First-principles data

According to rev-vdW-DF2//r²SCAN+rVV10, the reaction Ni(PMe3)* + PMe3(g) → Ni(PMe3)2* at the added Ni atom (originally bonded to 4 Cl) on NiCl2(10-14) with one added NiCl2 unit (1.44 nm² cell) (remark: not checked against measurements; another spin state is close in energy) has a reaction energy of ligand uptake of -1.86 eV. At the HSE06-D3(BJ)//r²SCAN+rVV10 level, the reaction Si* + HCOOH(g) → Si(HCOO)* + H* (on O) at a top Si atom (originally bonded to 4 O) on amorphous SiO2 with 1.4 free OH per nm² (1.45 nm² cell) (remark: not checked against measurements; one patch of a glass that a learned potential made; the site is in a strained three-membered ring; the surface is metastable, as it has a lower form) shows a reaction energy of ligand uptake of -1.70 eV. According to rev-vdW-DF2//r²SCAN+rVV10, the reaction HfBr2* + F* + HBr(g) → HfBr3* + HF(g) at a top Hf atom (originally bonded to 5 F and 1 O) on F-covered amorphous HfO$_{2}$ (6.7 F atoms/nm²) (simulation cell with a 1.19 nm² cross-section parallel to the surface) (remark: not checked against measurements; a state may be metastable; one patch of a glass that a learned potential made; the surface is metastable, as it has a lower form) has a reaction energy of ligand uptake of 0.28 eV. At the RPBE//r²SCAN+rVV10 level, the reaction Ga(hfac)2* + F* + Hhfac(g) → Ga(hfac)3* + HF(g) at a top Ga atom (originally bonded to 5 F) on GaF$_{3}$ (amorphous) (simulation cell with a 1.39 nm² cross-section parallel to the surface) (remark: not checked against measurements; a state may be metastable; crowded by its periodic images; one site of one small amorphous model) shows a reaction energy of ligand uptake of 2.85 eV. According to r²SCAN+rVV10, the reaction Hf* + F* + H2(g) → HfH* + HF(g) at a top Hf atom (originally bonded to 6 F) on HfF4(100) (1.52 nm² cell) (remark: not checked against measurements) has a reaction energy of ligand uptake of 2.36 eV. According to ωB97M-V//r²SCAN+rVV10, the reaction Zn(acac)* + F* + Hacac(g) → Zn(acac)2* + HF(g) at a top Zn atom (originally bonded to 5 F) on ZnF2(110) (1.65 nm² cell) (remark: not checked against measurements; a state may be metastable; crowded by its periodic images) has a reaction energy of ligand uptake of 0.24 eV. According to RPBE//r²SCAN+rVV10, the reaction Al(NMe2)* + F* + HNMe2(g) → Al(NMe2)2* + HF(g) at a top Al atom (originally bonded to 5 F) on AlF$_{3}$ (amorphous) (simulation cell with a 1.39 nm² cross-section parallel to the surface) (remark: not checked against measurements; one site of one small amorphous model) has a reaction energy of ligand uptake of 1.44 eV. According to ωB97M-V//r²SCAN+rVV10, the reaction NiCl* + F* + HCl(g) → NiCl2* + HF(g) at a top Ni atom (originally bonded to 5 F) on NiF$_{2}$(110) surface (simulation cell with a 1.20 nm² cross-section parallel to the surface) (remark: not checked against measurements; a state may be metastable) has a reaction energy of ligand uptake of 0.01 eV. At the r²SCAN+rVV10 level, the reaction ZrBr* + F* + HBr(g) → ZrBr2* + HF(g) at a top Zr atom (originally bonded to already come out onto the surface, 6.4 Å from its site, and has 6 F) on surface-fluorinated monoclinic ZrO$_{2}$(-111) (F coverage: 18.0 atoms/nm²) (rebuilt surface, 1.33 nm² simulation cell) (remark: not checked against measurements; a state may be metastable; the surface has many rebuilt forms, and lower ones may exist; the surface is metastable, as it has a lower form) shows a reaction energy of ligand uptake of 0.23 eV. According to RPBE//r²SCAN+rVV10, the reaction RuCl2(CO)* + CO(g) → RuCl2(CO)2* at the added Ru atom (originally bonded to 3 Ru) on adatom on Ru(0001) (simulation cell with a 1.57 nm² cross-section parallel to the surface) (remark: not checked against measurements; a state may be metastable; its electronic state is in doubt) has a reaction energy of ligand uptake of -1.72 eV. At the rev-vdW-DF2//r²SCAN+rVV10 level, the reaction Al* + TMEDA(g) → Al(TMEDA)* (TMEDA = tetramethylethylenediamine) at a top Al atom (originally bonded to 2 O and 2 F) on F-covered amorphous Al$_{2}$O$_{3}$ (7.2 F atoms/nm²) (simulation cell with a 1.11 nm² cross-section parallel to the surface) (remark: not checked against measurements; one patch of a glass that a learned potential made; the surface is metastable, as it has a lower form) shows a reaction energy of ligand uptake of -1.94 eV. At the r²SCAN+rVV10 level, the reaction In* + F* + HBr(g) → InBr* + HF(g) at a top In atom (originally bonded to 6 F) on InF$_{3}$(01-12) surface (simulation cell with a 1.17 nm² cross-section parallel to the surface) (remark: not checked against measurements) shows a reaction energy of ligand uptake of -0.50 eV.